| Formula | Space group | Theory | Remark | Energy of mixing from SrCuAlN and SrCuScN in the P4/nmm structure [meV/atom] |
|---|---|---|---|---|
| ordered SrCuSc<sub>0.5</sub>Al<sub>0.5</sub>N | Imma, #74 | r2SCAN+D3(BJ)-ATM+SOC | doubtful: it includes the strain energy of another functional's geometry | -0.287 |